## N≡Si3 in place of •Si≡Si3 near the (001) Si/Al2O3 interface, d = 0.9 Å into Si, interface 1: upper Si(001)/Al2O3
HISS results
remark: one site in one model; not checked against measurements
passivation reaction energy (negative if exothermic) exchanging atoms with N2 molecules and Si (Fermi level at mid-gap of Si): -1.39 eV

## C3≡Si• center with its central Si replaced by N near the polar-face 4H-SiC/SiO2 interface, in the 4H-SiC, 0.8 Å away from interface 1 with SiO2, Si face (0001)
HISS results
remark: one site in one model; not checked against measurements
passivation reaction energy (negative if exothermic) exchanging atoms with N2 molecules and Si (Fermi level at mid-gap of 4H-SiC): 3.42 eV